First-principles data

DLPNO-CCSD(T)/CBS//B3LYP-D4 plus ωB97M-V/SMD solvation run on the aqueous cleavage of the Si-Si bond of SiH3-SiH3 (a cluster model of silicon) by HF2⁻ with NH4⁺, 3 further explicit waters, etchant at 1 mol/L, its parts already together, associative path (remark: this method missed its lab check) finished: Gibbs energy barrier at 25 °C (largest rise from the reactants or any minimum reached first) = 109.3 kJ/mol, log10 of the Eyring rate per bond in s⁻¹ (25 °C, 1 mol/L of preassociated etchant) = -6.3
r2SCAN-D4/SMD//B3LYP-D4 run on H3PO4-promoted aqueous-phase hydrolysis of the B-N linkage in the B(OH)2-NHSiH3 cluster representing SiBN, 3 added explicit waters, c(etchant) = 1 mol/L, associative path instead of the lowest path located (remark: this method missed its lab check) finished: Gibbs energy barrier at 25 °C (largest rise from the reactants or any minimum reached first) = 55.2 kJ/mol
LC-ωPBE-D3(BJ)/SMD//B3LYP-D4 run on aqueous-phase rupture of the Si–O linkage in SiF3-OSiH3, a cluster mimicking SiO2, by HF2⁻ in the presence of NH4⁺, 3 additional explicit water molecules, 1 M preassociated etchant, alternative associative pathway, not the lowest path found (remark: this method missed its lab check) finished: Gibbs energy barrier at 25 °C (largest rise from the reactants or any minimum reached first) = 28.6 kJ/mol
ωB97M-V/SMD//B3LYP-D4 run on the aqueous cleavage of the Si-O bond of Si(OH)2F-OSi(OH)3 (a cluster model of SiO2) by NH3, 3 further explicit waters, etchant at 1 mol/L, an alternative to the lowest path found, associative path (remark: this method missed its lab check) finished: Gibbs energy barrier at 25 °C (largest rise from the reactants or any minimum reached first) = 103.0 kJ/mol
r2SCAN-D4/SMD//B3LYP-D4 run on Si–N bond cleavage in the silicon oxynitride cluster model Si(OSiH3)2(OH)-NHSiH3 by F⁻ in aqueous solution, associative pathway, 3 additional explicit waters, etchant concentration 1 mol/L (remark: this method missed its lab check; ωB97M-V's Si-N barriers are far below those from measured etch rates) finished: Gibbs energy barrier at 25 °C (largest rise from the reactants or any minimum reached first) = 50.1 kJ/mol, log10 of the Eyring rate per bond in s⁻¹ (25 °C, 1 mol/L of etchant) = 4.0
DLPNO-CCSD(T)/CBS//B3LYP-D4 plus ωB97M-V/SMD solvation run on aqueous cleavage of the Si-O bond of Si(OH)2-O in the ring Si(OH)2O(Si(OH)2O) (a cluster model of strained SiO2) by OH⁻, associative pathway, 3 additional explicit waters, etchant concentration 1 mol/L (remark: this method missed its lab check) finished: Gibbs energy barrier at 25 °C (largest rise from the reactants or any minimum reached first) = 49.1 kJ/mol, log10 of the Eyring rate per bond in s⁻¹ (25 °C, 1 mol/L of etchant) = 4.2
LC-ωPBE-D3(BJ)/SMD//B3LYP-D4 run on Si–Si oxidation reaction between the HO2⁻ anion and the SiH2(SiH3)–SiH3 molecular cluster model of silicon in water, 3 extra explicit H2O, [etchant] = 1 M, multistep oxidation, not the lowest path found (remark: this method missed its lab check) finished: Gibbs energy barrier at 25 °C (largest rise from the reactants or any minimum reached first) = 86.7 kJ/mol
LC-ωPBE-D3(BJ)/SMD//B3LYP-D4 run on the aqueous cleavage of the Si-O bond of Si(CH3)2-O in the ring Si(CH3)2O(SiH2O)2 (a cluster model of a low-k organosilicate) by HF, 3 further explicit waters, etchant at 1 mol/L, associative path (remark: this method missed its lab check) finished: Gibbs energy barrier at 25 °C (largest rise from the reactants or any minimum reached first) = 92.3 kJ/mol, log10 of the Eyring rate per bond in s⁻¹ (25 °C, 1 mol/L of etchant) = -3.4
ωB97M-V/C-PCM//B3LYP-D4 run on the aqueous cleavage of the Si-Ge bond of Si(OSiH3)3-GeH3 (a cluster model of SiGe under its native oxide) by OH⁻, 3 further explicit waters, etchant at 1 mol/L, associative path (remark: this method missed its lab check; ωB97M-V's barriers for Ge and SiGe are far above those from measured etch rates) finished: Gibbs energy barrier at 25 °C (largest rise from the reactants or any minimum reached first) = 44.2 kJ/mol, log10 of the Eyring rate per bond in s⁻¹ (25 °C, 1 mol/L of etchant) = 5.1
ωB97M-V/SMD//B3LYP-D4 run on reaction in which HF2⁻, accompanied by NH4⁺, splits the Si–N bond of the silicon nitride model fragment Si(NH2)2F-NHSiH3 in an aqueous medium, 3 additional explicit water molecules, 1 M preassociated etchant, alternative associative pathway, not the lowest path found (remark: this method missed its lab check; ωB97M-V's Si-N barriers are far below those from measured etch rates) finished: Gibbs energy barrier at 25 °C (largest rise from the reactants or any minimum reached first) = 41.6 kJ/mol
ωB97M-V/C-PCM//B3LYP-D4 run on acid hydrolysis of the Si–F bond in Si(SiH3)3–F (a cluster model of halogen-etched silicon) by H3O⁺ in aqueous solution, 1 further explicit water, etchant at 1 mol/L, direct path with no adduct (remark: this method missed its lab check; rough, as its top isn't a saddle; with so few waters the separated reactants lie too high, so the etchant seems too reactive) finished: Gibbs energy barrier at 25 °C (largest rise from the reactants or any minimum reached first) = 101.6 kJ/mol, log10 of the Eyring rate per bond in s⁻¹ (25 °C, 1 mol/L of etchant) = -5.0
ωB97M-V/C-PCM//B3LYP-D4 run on Ge–Ge bond scission by HF2⁻ in water for the germanium model cluster GeF3–GeH3, 3 added explicit waters, c(etchant) = 1 mol/L, associative path instead of the lowest path located (remark: this method missed its lab check; rough, as a constrained structure stands in for a saddle; ωB97M-V's barriers for Ge and SiGe are far above those from measured etch rates) finished: Gibbs energy barrier at 25 °C (largest rise from the reactants or any minimum reached first) = 132.2 kJ/mol
r2SCAN-D4/SMD//B3LYP-D4 run on Ga-As hydrolysis step in acidic wet etching of GaAs (modeled by the Ga(OH)2(H2O)-AsH2 cluster) with aqueous H3O⁺, with 6 extra water molecules treated explicitly, 1 mol L⁻¹ etchant, via hydrolysis (remark: this method missed its lab check; the metal has fewer neighbors than in many solids, so may react far more easily than its film; the metal may hold too few waters; ωB97M-V's barriers on metals are below measured ones) finished: Gibbs energy barrier at 25 °C (largest rise from the reactants or any minimum reached first) = 65.3 kJ/mol, log10 of the Eyring rate per bond in s⁻¹ (25 °C, 1 mol/L of etchant) = 1.4
PBE0-D3(BJ)/SMD//B3LYP-D4 run on cleavage of the Si–H bond in the silicon cluster model Si(SiH3)3–H by HF in aqueous solution, adduct-free direct pathway, 1 M etchant, 3 added explicit waters (remark: this method missed its lab check) finished: Gibbs energy barrier at 25 °C (largest rise from the reactants or any minimum reached first) = 106.4 kJ/mol, log10 of the Eyring rate per bond in s⁻¹ (25 °C, 1 mol/L of etchant) = -5.9
LC-ωPBE-D3(BJ)/SMD//B3LYP-D4 run on B–O bond scission via acidic hydrolysis with H3O⁺(aq) in the B(OH)2–OSi(OH)3 cluster model of borosilicate glass, 1 further explicit water, etchant at 1 mol/L, associative path (remark: this method missed its lab check; with so few waters the separated reactants lie too high, so the etchant seems too reactive) finished: Gibbs energy barrier at 25 °C (largest rise from the reactants or any minimum reached first) = 74.2 kJ/mol, log10 of the Eyring rate per bond in s⁻¹ (25 °C, 1 mol/L of etchant) = -0.2
ωB97M-V/C-PCM//B3LYP-D4 run on Si-O bond breaking by OH⁻(aq) in SiO2 modeled as a Si(OH)3-OSiH3 cluster, no further explicit waters, etchant at 1 mol/L, associative path (remark: this method missed its lab check; with so few waters the separated reactants lie too high, so the etchant seems too reactive) finished: Gibbs energy barrier at 25 °C (largest rise from the reactants or any minimum reached first) = 48.6 kJ/mol, log10 of the Eyring rate per bond in s⁻¹ (25 °C, 1 mol/L of etchant) = 4.3
ωB97M-V/C-PCM//B3LYP-D4 run on aqueous cleavage of the Si-O bond of Si(OH)-O at a bridgehead of the cage Si(OSiH2O)3SiH (a cluster model of SiO2) by F⁻, associative pathway, 3 additional explicit waters, etchant concentration 1 mol/L (remark: this method missed its lab check) finished: Gibbs energy barrier at 25 °C (largest rise from the reactants or any minimum reached first) = 49.1 kJ/mol, log10 of the Eyring rate per bond in s⁻¹ (25 °C, 1 mol/L of etchant) = 4.2
PBE0-D3(BJ)/SMD//B3LYP-D4 run on aqueous cleavage of the Si-N bond of Si(SiH3)(NH2)2-NHSiH3 (a cluster model of silicon-rich nitride) by OH⁻, associative pathway, 3 additional explicit waters, etchant concentration 1 mol/L (remark: this method missed its lab check; ωB97M-V's Si-N barriers are far below those from measured etch rates) finished: Gibbs energy barrier at 25 °C (largest rise from the reactants or any minimum reached first) = 53.2 kJ/mol, log10 of the Eyring rate per bond in s⁻¹ (25 °C, 1 mol/L of etchant) = 3.5
ωB97M-V/C-PCM//B3LYP-D4 run on the aqueous cleavage of the Hf-O bond of Hf(OH)3-OZr(OH)3 (a cluster model of doped or mixed HfO2) by HF2⁻, 3 further explicit waters, etchant at 1 mol/L, an alternative to the lowest path found, a path on which the metal first binds the new group (remark: this method missed its lab check; the metal has fewer neighbors than in many solids, so may react far more easily than its film; the metal may hold too few waters; ωB97M-V's barriers on metals are below measured ones; forms with a further bridge, which can be much lower, were left out) finished: Gibbs energy barrier at 25 °C (largest rise from the reactants or any minimum reached first) = 71.7 kJ/mol
ωB97M-V/SMD//B3LYP-D4 run on Ga-As bond breaking by OH⁻(aq) in GaAs modeled as a Ga(OH)2(H2O)-AsH2 cluster, 1 further explicit water, etchant at 1 mol/L, an alternative to the lowest path found, hydrolysis (remark: this method missed its lab check; the metal has fewer neighbors than in many solids, so may react far more easily than its film; the metal may hold too few waters; with so few waters the separated reactants lie too high, so the etchant seems too reactive; ωB97M-V's barriers on metals are below measured ones) finished: Gibbs energy barrier at 25 °C (largest rise from the reactants or any minimum reached first) = 122.2 kJ/mol
r2SCAN-D4/SMD//B3LYP-D4 run on B–O bond scission via acidic hydrolysis with H3O⁺(aq) in the B(OH)F–OSi(OH)3 cluster model of borosilicate glass, associative pathway, 3 additional explicit waters, etchant concentration 1 mol/L (remark: this method missed its lab check; probably too high, as the hydronium must stay beside the bond) finished: Gibbs energy barrier at 25 °C (largest rise from the reactants or any minimum reached first) = 53.0 kJ/mol, log10 of the Eyring rate per bond in s⁻¹ (25 °C, 1 mol/L of etchant) = 3.5
r2SCAN-D4/SMD//B3LYP-D4 run on Si-Si oxidation step for Si in HCl/H2O2/H2O solution (cluster model: Si(SiH3)2(OH)-SiH3), stepwise oxidation mechanism, with 3 additional explicit waters, etchant as a preformed complex at 1 M (remark: this method missed its lab check) finished: Gibbs energy barrier at 25 °C (largest rise from the reactants or any minimum reached first) = 89.2 kJ/mol, log10 of the Eyring rate per bond in s⁻¹ (25 °C, 1 mol/L of preassociated etchant) = -2.8
PBE0-D3(BJ)/SMD//B3LYP-D4 run on H2SO4-promoted aqueous-phase hydrolysis of the Si-O linkage in the SiF3-OSi(OH)3 cluster representing SiO2, associative route in 1 M pre-associated etchant with 3 extra explicit solvent waters (remark: this method missed its lab check) finished: Gibbs energy barrier at 25 °C (largest rise from the reactants or any minimum reached first) = 51.4 kJ/mol, log10 of the Eyring rate per bond in s⁻¹ (25 °C, 1 mol/L of preassociated etchant) = 3.8
LC-ωPBE-D3(BJ)/SMD//B3LYP-D4 run on attack by water, facilitated by aqueous H2PO4⁻, that cleaves the Si–N linkage of a Si(NH2)2F-NHSiH3 cluster representing silicon nitride, 3 added explicit waters, c(etchant) = 1 mol/L, associative path instead of the lowest path located (remark: this method missed its lab check; ωB97M-V's Si-N barriers are far below those from measured etch rates) finished: Gibbs energy barrier at 25 °C (largest rise from the reactants or any minimum reached first) = 45.6 kJ/mol
ωB97M-V/SMD//B3LYP-D4 run on the aqueous oxidation of the Si-H bond of Si(SiH3)(NH2)(OH)-H (a cluster model of silicon with nitrogen) by peracetic acid, 3 further explicit waters, etchant at 1 mol/L, multistep oxidation (remark: this method missed its lab check; probably overstates the barrier, as another protonated group would leave first) finished: Gibbs energy barrier at 25 °C (largest rise from the reactants or any minimum reached first) = 56.3 kJ/mol, log10 of the Eyring rate per bond in s⁻¹ (25 °C, 1 mol/L of etchant) = 2.9, log10 of the second-order Eyring rate constant per bond in L mol⁻¹ s⁻¹ (25 °C, dilute limit) = 4.6
ωB97M-V/SMD//B3LYP-D4 run on aqueous cleavage of the Si-O bond of Si(OH)2-O in the ring Si(OH)2O(SiH2O) (a cluster model of strained SiO2) by water (helped by H3PO4), associative pathway, 3 additional explicit waters, etchant concentration 1 mol/L (remark: this method missed its lab check) finished: Gibbs energy barrier at 25 °C (largest rise from the reactants or any minimum reached first) = 32.6 kJ/mol, log10 of the Eyring rate per bond in s⁻¹ (25 °C, 1 mol/L of etchant) = 7.1, log10 of the second-order Eyring rate constant per bond in L mol⁻¹ s⁻¹ (25 °C, dilute limit) = 7.1
PBE0-D3(BJ)/SMD//B3LYP-D4 run on aqueous-phase Si-O bond scission by HF in the SiGe oxide model cluster SiF3-OGe(OH)3, 3 added explicit waters, c(etchant) = 1 mol/L, associative path instead of the lowest path located (remark: this method missed its lab check; the vibrations don't confirm a saddle) finished: Gibbs energy barrier at 25 °C (largest rise from the reactants or any minimum reached first) = 34.5 kJ/mol
PBE0-D3(BJ)/SMD//B3LYP-D4 run on splitting of the silicon model compound SiH(SiH3)2-SiH3 at the Si-Si bond by the F⁻ anion in water, microsolvated by 3 extra waters, 1 mol/L etchant, direct reaction without forming an adduct, not the most favorable path found (remark: this method missed its lab check) finished: Gibbs energy barrier at 25 °C (largest rise from the reactants or any minimum reached first) = 128.6 kJ/mol
r2SCAN-D4/SMD//B3LYP-D4 run on aqueous reaction Si(NH2)F2-NH2 + OH⁻ (Si–N scission, SiN_x cluster model), associative pathway, 3 additional explicit waters, etchant concentration 1 mol/L (remark: this method missed its lab check; ωB97M-V's Si-N barriers are far below those from measured etch rates) finished: Gibbs energy barrier at 25 °C (largest rise from the reactants or any minimum reached first) = 39.6 kJ/mol, log10 of the Eyring rate per bond in s⁻¹ (25 °C, 1 mol/L of etchant) = 5.9
r2SCAN-D4/SMD//B3LYP-D4 run on aqueous Nb–N bond cleavage by HF and H3O⁺ in the NbO(OH)2-NHNbO(OH)2 cluster model of an oxidized niobium nitride surface, route starting with metal binding of the new group, in 1 M pre-associated etchant with 3 extra explicit solvent waters (remark: this method missed its lab check; the metal has fewer neighbors than in many solids, so may react far more easily than its film; the metal may hold too few waters; ωB97M-V's barriers on metals are below measured ones; forms with a further bridge, which can be much lower, were left out) finished: Gibbs energy barrier at 25 °C (largest rise from the reactants or any minimum reached first) = 40.2 kJ/mol, log10 of the Eyring rate per bond in s⁻¹ (25 °C, 1 mol/L of preassociated etchant) = 5.7
DLPNO-CCSD(T)/CBS//B3LYP-D4 plus ωB97M-V/SMD solvation run on water-induced Si–C bond rupture in a low-κ organosilicate modeled as a Si(OSiH3)(OH)2-CH3 cluster in aqueous solution, 3 further explicit waters, in pure water, a second alternative to the lowest path found, dissociative path (remark: this method missed its lab check; rough, as a constrained structure stands in for a saddle) finished: Gibbs energy barrier at 25 °C (largest rise from the reactants or any minimum reached first) = 219.6 kJ/mol
PBE0-D3(BJ)/SMD//B3LYP-D4 run on neutral Ge–Si bond hydrolysis in GeH(SiH3)(OH)–SiH3 (SiGe cluster model) in water, pure water, 3 explicit water molecules added, direct reaction, no adduct formed (remark: this method missed its lab check; ωB97M-V's barriers for Ge and SiGe are far above those from measured etch rates) finished: Gibbs energy barrier at 25 °C (largest rise from the reactants or any minimum reached first) = 160.8 kJ/mol, log10 of the Eyring rate per bond in s⁻¹ (25 °C, in pure water) = -15.4